{"compound": "aluminum (110) surface, bare before adsorption, with 17.8 × 10¹⁴ Br atoms/cm² adsorbed", "system": "reaction HBr(g) → Br(surface) + 1/2 H2(g), 0.90 nm^2 surface supercell", "method": "rev-vdW-DF2//r²SCAN+rVV10", "remark": "r2SCAN+rVV10 missed its lab check; a rebuilt layer, which a real surface needn't reach", "mean reaction energy (from zero up to this coverage) [eV]": -1.23}
{"compound": "structurally rearranged NH2- and NH-functionalized amorphous Si3N4 with chlorine in place of 0.9 NH2 groups per square nanometer", "system": "reaction NH2(surface) + HCl(g) → Cl(surface) + NH3(g), 1.16 nm^2 surface supercell", "method": "RPBE//r²SCAN+rVV10", "remark": "not checked against measurements; its edge-sharing tetrahedra may be unusually reactive; one patch of a glass that a learned potential made", "mean reaction energy (from zero up to this coverage) [eV]": -0.60}
{"compound": "clean RuAl(110) surface after uptake of 1.0 O atoms/nm²", "system": "reaction H2O(g) → O(surface) + H2(g), 1.00 nm^2 surface supercell", "method": "r²SCAN+rVV10", "remark": "this method missed its lab check; r2SCAN+rVV10's magnetism here may be an artefact", "mean reaction energy (from zero up to this coverage) [eV]": -0.79}
{"compound": "copper (110) surface, bare before adsorption, with 11.2 × 10¹⁴ F atoms/cm² adsorbed", "system": "reaction F(g) → F(surface), 0.72 nm^2 surface supercell", "method": "r²SCAN+rVV10", "remark": "this method missed its lab check; a rebuilt layer, which a real surface needn't reach", "mean reaction energy (from zero up to this coverage) [eV]": -4.00}
{"compound": "originally bare TiN(100) in which 2.8 N per nm² were replaced by 2 O apiece", "system": "reaction N(surface) + O2(g) → 2 O(surface) + 1/2 N2(g), 0.71 nm^2 surface supercell", "method": "RPBE//r²SCAN+rVV10", "remark": "not checked against measurements; a rebuilt layer, which a real surface needn't reach", "mean reaction energy (from zero up to this coverage) [eV]": -5.17}
{"compound": "hydroxylated monoclinic HfO2(001), with 7.6 bridging OH per nm², after adsorbing 7.6 HF per nm²", "system": "reaction HF(g) → HF(surface, split or whole), 1.05 nm² cell", "method": "RPBE//r²SCAN+rVV10", "remark": "not checked against measurements; a rebuilt layer, which a real surface needn't reach", "mean reaction energy (from zero up to this coverage) [eV]": -0.73, "mean reaction energy (from 5.7 per nm² up to this coverage) [eV]": -0.51}
{"compound": "α-Al2O3(0001) following HCl adsorption on the bare surface to θ = 10.2 nm⁻²", "system": "reaction HCl(g) → HCl(surface, split or whole), 1.37 nm^2 surface supercell", "method": "HSE06//r²SCAN+rVV10", "remark": "not checked against measurements; a rebuilt layer, which a real surface needn't reach", "mean reaction energy (from zero up to this coverage) [eV]": -1.04, "mean reaction energy (from 7.3 per nm² up to this coverage) [eV]": -0.25}
{"compound": "OH/H-terminated Si(100)-(2×1), one OH and one H per dimer with the OH all on one side of the row, with 2.5 OH per nm² replaced by Cl", "system": "reaction OH(surface) + HCl(g) → Cl(surface) + H2O(g), 1.18 nm^2 surface supercell", "method": "RPBE//r²SCAN+rVV10", "remark": "r2SCAN+rVV10 missed its lab check on metals", "mean reaction energy (from zero up to this coverage) [eV]": -0.19, "mean reaction energy (from 1.7 per nm² up to this coverage) [eV]": -0.17}